First-principles data

Task: estimate the DFT (r2SCAN) result for orthorhombic Al3 La1 Ru2 in Cmcm, #63.
Answer: lightness (L*) 77, color coordinate a* 2, yellowness (b*) 8 and CIELAB chroma C* 8